Crystal; Case; Theory; Remark; Result
OH-terminated amorphous SiO2 (4.1 OH nm⁻²); "O atom (in C3H8ClOSi; bonded to H and Si; donating an H bond to O) of the adsorbed product of the step O-Si(nPr)Cl2* + H2O → O-Si(nPr)Cl(OH)* + HCl (earlier: Si(nPr)Cl3 binds at O-H and loses Cl as HCl), at a coverage of 0.69/nm²"; HSE06 ΔSCF on r2SCAN+rVV10 geometries; "its lab check passed, but had no case like this; one small patch, and a learned potential made the glass; the surface is metastable, as it has a lower form; the product may have lower forms"; "O 1s core-level binding energy (CLBE, from the surface's pre-adsorption vacuum level, aligned to one measured peak) 538.18 eV; EB(O 1s) − EB(substrate O 1s) 0.01 eV"
OH-terminated amorphous InGaZnO4 (6.9 OH nm⁻²); "surface O atom (bonded to Ga and In, and to Ga of the adsorbate; 0.4 Å below the adsorbate-free surface's top heavy atom) beside the adsorbed product of the step O-GaEt2* + H2O → O-GaEt(OH)* + C2H6 (earlier: GaEt3 binds at O-H and loses Et as C2H6), at a coverage of 0.86/nm²"; r2SCAN ΔSCF on r2SCAN+rVV10 geometries; "its lab check passed, but had no case like this; one small patch, and a learned potential made the glass; the surface is metastable, as it has a lower form; the product may have lower forms"; "O 1s core-level binding energy (CLBE, from the surface's pre-adsorption vacuum level, aligned to one measured peak) 534.99 eV; EB(O 1s) − EB(substrate O 1s) 0.45 eV; initial-state component of the O 1s binding energy shift with respect to the substrate line 0.06 eV; ΔBE_final(O 1s) vs. substrate peak 0.39 eV"
hydroxyl-terminated α-Al2O3(0001) at a bridging OH coverage of 15.3 nm⁻²; "surface O atom (bonded to 2 Al, and to Ga of the adsorbate; accepting an H bond from O; level with the adsorbate-free surface's top heavy atom) beside the adsorbed product of the step O-H* + GaMe3 → O-GaMe2* + CH4, at a coverage of 0.73/nm²"; r2SCAN ΔSCF on r2SCAN+rVV10 geometries; "its lab check passed, but had no case like this; the product may have lower forms"; "O 1s core-level binding energy (CLBE, from the surface's pre-adsorption vacuum level, aligned to one measured peak) 533.93 eV; EB(O 1s) − EB(substrate O 1s) -0.31 eV; initial-state component of the O 1s binding energy shift with respect to the substrate line -0.32 eV; ΔBE_final(O 1s) vs. substrate peak 0.01 eV"
hydroxylated monoclinic HfO2(-111), with 2.3 terminal OH and 2.3 bridging OH per nm²; "surface O atom (bonded to Hf, and to Hf of the adsorbate; accepting an H bond from O; level with the adsorbate-free surface's top heavy atom) beside the adsorbed product of the step O-H* + HfCp2Cl2 → O-Hf(C5H5)2Cl* + HCl, coverage 0.76 per nm²"; PBEsol ΔSCF on r2SCAN+rVV10 geometries; "its lab check passed, but had no case like this; the product may have lower forms"; "O 1s core-level binding energy (CLBE, from the surface's pre-adsorption vacuum level, aligned to one measured peak) 534.98 eV; EB(O 1s) − EB(substrate O 1s) -0.36 eV"
Mo(110) slab with a p(2×1) array of O adatoms in threefold-coordinated hollows (½ monolayer); O atom (bonded to C, and to Mo of the surface) of intact adsorbed RuCpEt(CO)2, at a coverage of 0.89/nm²; PBEsol ΔSCF on r2SCAN+rVV10 geometries; its lab check passed, but had no case like this; O 1s core-level binding energy relative to EF (calibrated against one experimental peak) 531.56 eV
clean AlN(10-10) slab; O atom (bonded to C, and to Al of the surface) of intact adsorbed HCOOH, at a coverage of 1.08/nm²; PBEsol ΔSCF on r2SCAN+rVV10 geometries; "its lab check passed, but had no case like this; at best metastable, as a reacted form is lower"; O 1s core-level binding energy (CLBE, from the surface's pre-adsorption vacuum level, aligned to one measured peak) 535.57 eV
pristine p(2×2)-reconstructed Si(100) with buckled dimers; O atom (bonded to C and Al, and to Si of the surface) of intact adsorbed AlMe2(OiPr), at a coverage of 0.85/nm²; PBEsol ΔSCF on r2SCAN+rVV10 geometries; "its lab check passed, but had no case like this; at best metastable, as a reacted form is lower"; O 1s core-level binding energy (CLBE, from the surface's pre-adsorption vacuum level, aligned to one measured peak) 537.61 eV
metal-insulator-metal stack (amorphous HfO2, Ti3AlC(001) electrodes); "O atom (bonded to 3 Hf at 2.13 to 2.25 Å and 1 Ti at 2.31 Å; 2.4 Å into the amorphous HfO2 from the electrode's outer plane) in a stack"; PBEsol ΔSCF on r2SCAN geometries; "atoms' shifts narrowly missed their lab check; one small model of the interface; the stack's own moments are left out; the oxide's binding energies are probably too high"; O 1s core-level binding energy referenced to EF and calibrated against one experimental peak 531.44 eV
TiN(001)/a-HfO2/TiN(001) (+5.2 O/nm²); "O atom (bonded to 2 Hf at 1.95 to 1.96 Å with an angle of 141°; 4.5 Å into the amorphous HfO2 from the electrode's outer plane) in a stack"; r2SCAN ΔSCF; "atoms' shifts narrowly missed their lab check; one small model of the interface; the stack has a lower, rebuilt form; the oxide's binding energies are probably too high"; O 1s core-level binding energy referenced to EF and calibrated against one experimental peak 529.43 eV
adsorbate-free Ir(111); "O atom (in ClMoO2; bonded to Mo, and to Ir of the surface; one of 2 alike) of the adsorbed product of the step MoO2Cl2 → MoO2Cl* + Cl*, at a coverage of 0.98/nm²"; RPBE ΔSCF on r2SCAN+rVV10 geometries; "its lab check passed, but had no case like this; the product may have lower forms"; O 1s core-level binding energy relative to EF (calibrated against one experimental peak) 530.12 eV